Simulation summary

When the Cu_Zn-N_O associate in B4 ZnO (charge state 0, total spin 1, approximate point group C1) is calculated with DD-PBE0 on HSE06 geometries, the summed spin population Σρ(Cu) is 0.78 electrons, the summed spin population Σρ(N) is 0.77 electrons, the summed spin population Σρ(O) is 0.33 electrons and the summed spin population Σρ(Zn) is 0.12 electrons.
When a vacancy of Zr in amorphous Zr61Ni39 (mean over sites) is calculated with PBEsol on r²SCAN geometries (remark: not checked against measurements; a learned potential made the glass; only 2 sites gave a value; sites were chosen for an easy hop of the host's atom), the Em (adjacent Zr atom into the vacancy) is 0.40 eV.
We ran LDA on TiO2 (anatase, 8 f.u.) with Ti partially replaced by 2 In and 2 Ta (lowest-energy configuration in the search, zero-stress geometry, symmetry P-1, a ≤ b along the parent anatase axes, single-domain crystal at constant strain, 0 K) (remark: the same calculation in r2SCAN+rVV10 missed its lab check) and found that its b-axis relative permittivity between −1 and +1 MV/cm is 42.5, its induced dipole moment per unit volume along b in a 1 MV/cm field is 3.67 μC/cm2 and its energy stored per unit volume in a 1 MV/cm field parallel to b is 1.81 J/cm³.
When the reaction SiH2Cl2(g) → SiH2Cl* + Cl* (dissociative adsorption; SiH2Cl goes to the Ge atom and Cl to the Si atom) at the two atoms of one dimer (bare Si and bare Ge) on otherwise H-covered Si(001)-2×1 (2.36 nm² cell) is calculated with transition-state theory on ωB97M-V//r²SCAN+rVV10 (remark: r2SCAN+rVV10 missed its lab check on barriers), the log10 k (s⁻¹) for barrier crossing from the adsorbed state, 800 °C is 10.8 and the log10 k (s⁻¹) for barrier crossing from the adsorbed state, 1000 °C is 11.0.
When gaseous PCl2(OEt) (name: dichloro(ethoxy)phosphine) is calculated with binary-encounter-Bethe (BEB) theory on Hartree-Fock orbitals with an ωB97M-V threshold (remark: not checked against measurements), the Maxwell-averaged electron ionisation rate coefficient ⟨σv⟩ at Te = 2 eV is 2.4e-16 m³/s, the Maxwell-averaged electron ionisation rate coefficient ⟨σv⟩ at Te = 3 eV is 2.3e-15 m³/s, the Maxwell-averaged electron ionisation rate coefficient ⟨σv⟩ at Te = 5 eV is 1.7e-14 m³/s and the Maxwell-averaged electron ionisation rate coefficient ⟨σv⟩ at Te = 10 eV is 9.7e-14 m³/s.
We ran rev-vdW-DF2 on W on Se's site beside a vacancy of Se across the layer in free-standing monolayer 2H-WSe2 and found that its thermodynamically stable charge state with the Fermi level at mid-gap is 0.00 e.
We ran transition-state theory on rev-vdW-DF2//r²SCAN+rVV10 on the reaction RuCp2 → Ru(C5H5)* + C5H5* (RuCp2 = bis(cyclopentadienyl)ruthenium) on Pt(111) (clean surface) (at a gas pressure of 10 Pa, in a 1.07 nm² simulation cell) (remark: this method missed its lab check on sticking probabilities; a higher saddle may lie on the way; crowded by its periodic images; its electronic state is in doubt; the adsorbed molecule has a nearly broken bond) and found that its common logarithm of the net per-site reaction rate in s⁻¹ at 150 °C, competition from other reactions ignored is 4.2, its common logarithm of the net per-site reaction rate in s⁻¹ at 250 °C, competition from other reactions ignored is 4.0, its common logarithm of the net per-site reaction rate in s⁻¹ at 350 °C, competition from other reactions ignored is 3.5 and its common logarithm of the net per-site reaction rate in s⁻¹ at 450 °C, competition from other reactions ignored is 1.8.
When the post-reaction complex for the gas-phase ligand metathesis Ti(CH3)Cl3 + AlH3 → TiH(CH3)Cl2 + AlH2Cl (S = 0) is calculated with ωB97M-V//ωB97X-D3(BJ) (remark: not checked against measurements), the ΔH(298 K) relative to separated reactants is -87.6 kJ mol⁻¹.
When one N2 molecule in amorphous Si42C10O64 cell representing H-free SiOC with 9 at.% C (at one supercell's bottleneck, ringed by 12 Si, 1 C and 11 O atoms and centred 2.82 Å from the nearest atom of the empty host, with a closest N–O contact of 2.90 Å) is calculated with r²SCAN+rVV10 (remark: the glass is a bond-switching model; for the intact gas, which may also react with the glass; the top is approximate, as no saddle converged), the hop length is 6.7 angstrom, the max. net displacement of a matrix atom in the diffusion jump is 0.0 angstrom, the energy barrier for that single jump from its higher-energy side at coarser settings is 0.15 eV and the diffusion barrier of that individual hop from its more stable site, with coarser settings is 0.18 eV.
When antipolar Pbca Hf0.5Zr0.5O2 with a cation-site Sc fraction of 6.25% and O-site vacancy fractions of 1.56% compensating plus 3.12% uncompensated (0 GPa, Hf15Zr15Sc2O61 quasirandom supercell, single configuration) is calculated with GGA-PBEsol (remark: not checked against measurements), the minimum pseudocubic lattice parameter is 5.013 angstrom, the intermediate-length cell edge in the pseudocubic setting is 5.045 angstrom and the maximum pseudocubic lattice parameter is 5.222 angstrom.
When dissociation of adsorbed AlH3Br into adsorbed AlH3 and an adsorbed Br atom on Al-terminated γ-TiAl(110) is calculated with harmonic transition-state theory on optB88-vdW//rev-vdW-DF2 (remark: the same calculation in rev-vdW-DF2 missed its lab check on barriers; a bond is so stretched that an adsorbate may be little more than its pieces), the lg(k_fwd/s⁻¹) at 200 °C is 6.8, the lg(k_fwd/s⁻¹) at 300 °C is 7.9 and the lg(k_fwd/s⁻¹) at 400 °C is 8.7.
We ran RPBE//rev-vdW-DF2 on CH3C(CH2)NC adsorbed on the Ni/Si termination of NiSi(111) (remark: the same calculation in rev-vdW-DF2 missed its lab check; the surface itself rearranges) and found that its reaction energy to form it from the gases CH4, NH3 and H2 is 5.73 eV.